When FeCoNi3Pt3 (space group C2/m) is calculated with HISS (remark: doubtful: the cell and its end members may not have kept one structure), the alloy formation enthalpy from the Fm-3m parent compounds FeCoPt6 and FeCoNi6 is -216.0 meV atom⁻¹.